Calculated properties

r2SCAN+rVV10 gives H_1 on Nb(110) a distance to the nearest Nb atom (at the easiest hop's saddle) of 1.94 Å, a height above the clean surface's outermost atom (at the easiest hop's saddle) of 1.28 Å, a Bader charge (at the easiest hop's saddle) of -0.59 e and a magnitude of its Hirshfeld spin moment (at the easiest hop's saddle) of 0.00 μB.

harmonic transition-state theory on RPBE//rev-vdW-DF2 predicts that CCHCHCHC(a) → CHCHCHC(a) + C(a) on Ir(111) precovered with 3.9 × 10¹⁴ N atoms/cm² (1.03 nm² cell) (remark: the barrier may be too high, as the path starts above the reactants' lowest state; the saddle has no imaginary mode on a rigid slab; the layer rearranges into a higher form than its reference, and a lower one may exist) has a log10 of the forward rate constant in s⁻¹ (200 °C) of -7.0, a log10 of the forward rate constant in s⁻¹ (300 °C) of -3.5, a log10 of the forward rate constant in s⁻¹ (400 °C) of -1.1 and a log10 of the backward rate constant in s⁻¹ (300 °C, per site at unit coverages) of 9.3.

r2SCAN+rVV10 predicts that initially bare rutile SnO2(110), after replacing 2.3 O per nm² by 2 Br each (1.29 nm² cell) (remark: from a provisional projection; sensitive to the slab's thickness) has a mean Br-Sn ICOHP (added Br bonded to 2 Sn) of -3.60 eV and a mean Br-Sn bond order ICOBI (added Br bonded to 2 Sn) of 0.51.

optB86b-vdW on r2SCAN geometries gives vacancy-assisted bismuth migration in VN (space group No. 187) (on N's site, paired with a vacancy of N) (remark: the same calculation in r2SCAN missed its lab check; a structure wasn't relaxed in its final electronic state; an upper bound) an activation energy of diffusion at a fixed vacancy concentration of 3.26 eV.

r2SCAN+rVV10 gives a CuInP$_2$S$_6$-type monolayer of CuLaP$_2$Se$_6$ (relaxed from a polar start, dipole pointing up) (remark: this method missed its lab check; another form is lower than the polar one) a height of the mobile cation above the layer's middle of 1.247 Å.

PBEsol predicts that randomly distributed Al_Cu substitutional defects in Cu$_2$Al$_3$ (space group No. 164) (6.0 per 100 lattice sites, or 15% of the Cu sites) (remark: a cell changed shape, which a film might not allow; it may no longer have this structure) has a root-mean-square displacement of the atoms from their lattice sites of 0.25 Å and a largest principal strain against the perfect crystal at equal volume (in any cell, uncertain by up to 2 points) of 10.2 %.

RPBE//rev-vdW-DF2 gives the reaction Cu(P(CH3)3)(Cp)* → Cu(cyclo[CCHCHCHCH])(P(CH3)3)* + H* on Al-terminated θ-CuAl2(001) precovered with 3.3 (Cp) per nm² (1.83 nm² cell) (remark: the surface itself rearranges; the layer rearranges into a higher form than its reference, and a lower one may exist; the search may have missed a lower arrangement of the layer; the reactant is unbound in this method, so this means little) an activation barrier from the adsorbed reactant of 2.30 eV.

HSE06 predicts that the Y$_\text{Hf}$–Y$_\text{Hf}$ pair in HfO$_2$ (space group No. 29) (charge -1, spin 1/2, about C1 symmetry, nucleus: Hf with 7 O at 2.05 to 2.21 Å, 2.12 Å from the atom with the most spin) (remark: this charge is never the stable one; the electron may be partly the host's own) has a net spin on the atom (in its Voronoi cell) of -0.011 electrons, a net s spin on the atom (in its PAW sphere) of -0.001 electrons, a net p spin on the atom (in its PAW sphere) of -0.001 electrons and a net d spin on the atom (in its PAW sphere) of -0.011 electrons.

r2SCAN+rVV10 predicts that the reaction Sr* + CO(g) → Sr(CO)* at a top Sr atom (originally bonded to 7 F) on SrF$_2$(111) surface (1.29 nm² cell) (remark: not checked against measurements) has a reaction energy of the ligand's uptake of -0.22 eV.

HSE06 predicts that the F$_\text{O}$–Hf$_\text{Al}$ pair in α-Al$_2$O$_3$ (in its lowest form at each charge) (remark: the supercell may bias an open shell's anisotropy; its two charges lie on unlike sites or axes; a charge isn't stable at this strain; not checked against measurements) has a transition level above the valence band top at -2% biaxial strain in the (001) plane (0/-1) of 6.365 eV.

HISS gives dangling bond on a silicon atom with two Si and one O nearest neighbors, in the vicinity of the Al$_2$O$_3$/Si(001) interface (0.6 Å into the Si from interface 1, the upper (001) face of Si against Al2O3, total charge 0, reaction: among the atoms of Si-H + HCl, a step that breaks Si-H and O-H and forms Si-Cl, Al-O and H-H) (remark: one path at one site in one model; a more direct path may be much lower; the products have a lower arrangement; not checked against measurements) a reverse barrier of 0.72 eV.

r2SCAN on r2SCAN+rVV10 geometries gives a surface As atom (bonded to 3 Ga, and to W of the adsorbate; 0.2 Å below the adsorbate-free surface's top heavy atom) beside intact adsorbed WF6 on GaAs(110) (clean surface) (coverage 0.74 per nm²) a Bader charge of As (ground state) of -0.61 e and a Bader charge of As (with the core hole, counting its charge) of -0.71 e.

r2SCAN predicts that the Be$_\text{Ga}$–Te$_\text{Sb}$ pair in zinc-blende GaSb (charge 0, C3v symmetry, local vibrational mode: the 2nd highest of 2) has a harmonic wavenumber of 362 cm-1 and a harmonic wavenumber (64-site cell, one k-point) of 355 cm-1.

r2SCAN + Landauer transport gives Cl at the Σ3 (111)[1-10] symmetric tilt grain boundary (coherent twin) in fcc Rh (substituting for Rh, 3.2 solute atoms per nm²) (remark: this method missed its lab check on pure metals' clean boundaries; may not be converged) a specific resistance added to the clean boundary's of 0.194 fΩ m², a specific resistance of 0.267 fΩ m², a mean electron reflection probability of 37.2 % and a Landauer conductance per area of 1.390 ×10¹⁵ S/m².

r2SCAN molecular dynamics gives the recoil ejection of Ti from the surface of initially bare TiN(100), then modified (N replaced by 2 O: 8.4 per nm²) (kick along the outward normal to the Ti atom, which has 4 Ti-O bonds to the surface and lies 0.61 Å below the highest atom, 0.71 nm² cell at 0 K, one trajectory after a recoil of 15.6 eV) a gain in potential energy (at 64.12 fs) of 10.29 eV, a gain in potential energy (at 80.74 fs) of 11.35 eV, a gain in potential energy (at 97.58 fs) of 11.56 eV, a gain in potential energy (at 120.04 fs) of 12.17 eV, a gain in potential energy (at 142.49 fs) of 12.65 eV and a gain in potential energy (at 167.75 fs) of 12.72 eV.

rev-vdW-DF2 predicts that an ordered monolayer of the phosphonic acid C4H11O3P (R-PO(OH)2 → RPO3H* + ½ H2, R = butyl) on bare Ti(0001) (3.37 molecules per nm², 1 per cell) (remark: not checked against measurements; r2SCAN+rVV10's magnetism here may be an artefact) has a work function of the uncoated surface of 4.60 eV.

ωB97X-D3(BJ) predicts that HfH$_2$I$_2$ + H$_2$ → HfH$_3$I + HI (gas-phase protonolysis) has a Hf-I distance (reacting bond in the first reactant) of 2.65 Å, a Hf-I Mayer bond order (reacting bond in the first reactant) of 1.20, a Hirshfeld charge on the Hf in the first reactant of 0.55 e, a H-H distance (reacting bond in the second reactant) of 0.76 Å and a H-H Mayer bond order (reacting bond in the second reactant) of 1.00.

r2SCAN predicts that a V$_\text{O}$ center in B1 MgO (net spin 0 μB at charge +2 and 1 μB at charge +1) (remark: such barriers missed their lab check, and real ones can be far lower) has a classical capture barrier from the configuration-coordinate curves (electron capture at charge +2) of 1.56 eV, a Marcus capture barrier (electron capture at charge +2) of 1.54 eV, a classical capture barrier from the configuration-coordinate curves (hole capture at charge +1) of 0.08 eV and a Marcus capture barrier (hole capture at charge +1) of 0.07 eV.

ωB97M-V//PBE0-D3(BJ) predicts that the gas-phase reaction CH3CH2N(CH3)CH3 → HN(CH3)2 + C2H4 (remark: not checked against measurements) has a reaction enthalpy at 298 K of 88.0 kJ/mol.

r2SCAN+rVV10 gives a 3-atom Sn cluster on Ru(0001) covered by a full monolayer of H in fcc hollow sites (lowest heaped or upright form) a shortest Sn-Sn distance within the cluster of 2.87 Å, a shortest distance to a surface H atom of 2.21 Å, a net Bader charge on the cluster of 0.96 e, a net Hirshfeld spin moment on the cluster of 0.8 μB and an adhesion energy against the free cluster frozen in this shape (positive if bound) of 3.80 eV.

ωB97M-V/SMD//B3LYP-D4 predicts that Ge–Si oxidation by ClO⁻(aq) in SiGe modeled as the GeH(SiH$_3$)(OH)-SiH$_3$ cluster (3 further explicit waters, etchant at 1 mol/L, multistep oxidation) (remark: this method missed its lab check; only the oxidant's O transfer was searched, and its Cl transfer may be much faster; ωB97M-V's barriers for Ge and SiGe are far above those from measured etch rates) has a Gibbs energy barrier at 25 °C (largest rise from the reactants or any minimum reached first) of 44.9 kJ/mol, a log10 of the Eyring rate per bond in s⁻¹ (25 °C, 1 mol/L of etchant) of 4.9 and a log10 of the second-order Eyring rate constant per bond in L mol⁻¹ s⁻¹ (25 °C, dilute limit) of 4.9.

r2SCAN on HSE06 geometries predicts that the Zn$_\text{Ga}$–Zr$_\text{Ga}$ pair in beta-Ga$_2$O$_3$ (charge +1, spin 1/2, on the Ga site with 4 O at a mean 1.84 Å and the Ga site with 6 O at a mean 2.00 Å, about C1 symmetry, nucleus: Ga with 4 O at 1.81 to 1.90 Å, 1.9 Å from the atom with the most spin) has a quadrupole coupling eQVzz/h of ⁶⁹Ga of 26.6 MHz and a net spin on the atom (in its Voronoi cell) of -0.005 electrons.

HSE06 gives a W$_\text{B}$ center in Al$_7$BN$_8$ (space group No. 8) (an ordered alloy) a zero phonon line (electron capture at charge +2) of 3.09 eV, a relaxation energy (electron capture at charge +2) of 0.82 eV, a mean phonon energy (electron capture at charge +2) of 95 meV, a lower bound on the Huang Rhys factor (electron capture at charge +2) of 8.6, a classical barrier to nonradiative capture (electron capture at charge +2) of 1.58 eV and an emission peak if radiative (electron capture at charge +2) of 2.28 eV.

r2SCAN gives Pmc21 MgZnO$_2$ doped with 2.6×10^21 cm^-3 Al on Zn sites (12.5% substitution) (ordered alloy, periodic array of neutral dopants, at the undoped r2SCAN lattice, no spin-orbit coupling) (remark: not checked against measurements) a Fermi level above the conduction band edge (undoped host with as many electrons in rigid bands) of 1.563 eV and a density of states at the Fermi level (undoped host with as many electrons in rigid bands) of 3.4e+21 per eV per cm³.

DD-PBE0 on HSE06 geometries predicts that the Al$_\text{In}$–Ga$_\text{In}$ pair in cubic In$_2$O$_3$ (charge +1, spin 1/2, on the In site with 6 O at a mean 2.18 Å and the In site with 6 O at a mean 2.19 Å, about C1 symmetry) has a net spin on all the Al atoms of -0.01 electrons, a net spin on all the Ga atoms of -0.01 electrons, a net spin on all the In atoms of -0.01 electrons and a net spin on all the O atoms of 1.03 electrons.

r2SCAN ΔSCF on r2SCAN+rVV10 geometries predicts that a surface Zn atom (bonded to 4 O; 1.3 Å below the adsorbate-free surface's top heavy atom; one of 2 alike) beside intact adsorbed CO2 on hydroxyl-terminated wurtzite ZnO(0001) with bridging OH at a surface density of 5.6 nm⁻² (coverage 0.92 per nm²) (remark: the slab has an unscreened polarization field; the slab's own field lowers the top's lines by roughly 0.2 eV against the substrate's; its calibration, in a metal, may not carry over; a bond of the surface opens) has a core-level Zn 2p3/2 binding energy (from the vacuum level of the adsorbate-free surface, calibrated to one measured line) of 1024.51 eV.

PBEsol ΔSCF on r2SCAN+rVV10 geometries gives a C atom (bonded to 3 H and N; one of 8 alike) of intact adsorbed Sn(NMe2)4 on clean Cu(111) (coverage 0.67 per nm²) (remark: its lab check passed, but had no case like this; partly dissociated, with a bond stretched by over 18%; at best metastable, as a reacted form is lower; a charge-transfer final state, so the main line may lie higher) a core-level C 1s binding energy (from the Fermi level, calibrated to one measured line) of 285.18 eV.

transition-state theory on PBEsol with r2SCAN+rVV10's prefactor predicts that a lone Sb adatom at a square-microfaceted A step on Al(111) (remark: the same calculation in r2SCAN+rVV10 missed its lab check on barriers) has a rate per path of descending the step by a hop (25 °C) of 5400 s⁻¹, a rate per path of descending the step by a hop (100 °C) of 280000 s⁻¹, a rate per path of descending the step by a hop (250 °C) of 2.6e+07 s⁻¹ and a rate per path of descending the step by a hop (400 °C) of 3.2e+08 s⁻¹.

r2SCAN gives an O atom (bonded to 3 In and 1 Ga; to 3 In without the defect; 2.46 Å from the defect) at interstitial H (charge -1; as H on metal; nearest metals Ga at 1.5 Å, Ga at 1.7 Å, Ga at 2.9 Å, In at 3.0 Å and In at 3.3 Å) in amorphous indium-gallium oxide (1:1 In:Ga) (remark: such values missed their lab check; a learned potential made the glass; usually not the lowest form at this charge) a quadrupole coupling C_Q of ¹⁷O of 3.14 MHz and a field-gradient asymmetry η of 0.03.

HISS predicts that the B$_\text{Ge}$–N$_\text{Ge}$ pair in diamond-cubic Ge (net spin 2 μB at charge -2 and 1 μB at charge -3) (remark: one charge is never the lowest (negative U); the spin is unsure; it has rearranged away from the named sites; the pair isn't bound at some charges) has a mass-weighted displacement ΔQ between the charge states (-2/-3) of 2.46 amu^½ Å and a largest displacement of an atom between the charge states (-2/-3) of 0.32 Å.

ωB97M-V/C-PCM//B3LYP-D4 predicts that the cleavage of the Si–C bond in Si(OH)$_3$-CH$_2$Si(OH)$_3$ (model cluster for SiC or SiCO) by aqueous HF$_2$⁻ (3 further explicit waters, etchant at 1 mol/L, associative path) (remark: this method missed its lab check) has a Gibbs energy of the reactant complex relative to the separated reactants (25 °C) of 3.8 kJ/mol, a Gibbs energy of the first transition state relative to the separated reactants (Si-F forms, 25 °C) of 53.9 kJ/mol, a Gibbs energy of the intermediate relative to the separated reactants (adduct, 25 °C) of 30.5 kJ/mol, a Gibbs energy of the second transition state relative to the separated reactants (Si-C breaks and H transfer, 25 °C) of 139.1 kJ/mol and a Gibbs energy of the product complex relative to the separated reactants (25 °C) of -97.4 kJ/mol.

ωB97M-V//r2SCAN+rVV10 gives CF2 adsorbed on GaN(0001), with H on three in four of the top Ga atoms (coverage 0.95 per nm², intact) (remark: not checked against measurements; the slab has an unscreened polarization field; at best metastable, as a reacted form is lower in r2SCAN+rVV10) an adsorption energy (negative if bound) of -1.17 eV.